Simulation summary

Hg2MgSTe2 (I-4m2, #119) ((110) in-plane biaxial strain of +0.5%) was studied in DFT-PBEsol, where its average volume per atom equals 31 Å³/atom.

Within DFT-PBEsol, CoAs2O6 (P-31m, #162) is found to have an average volume per atom of 10 Å³/atom.

Within DFT-r2SCAN, Sc3IrO6 (R-3) (+0.5% biaxial strain in the (0001) plane) is found to have an average volume per atom of 12 Å³/atom.

Au8In2Bi (P-1) (+1.6% biaxial strain in the (100) plane) was studied in MACE-MPA-0 (machine-learned potential) (remark: doubtful), where its average volume per atom equals 21 Å³/atom.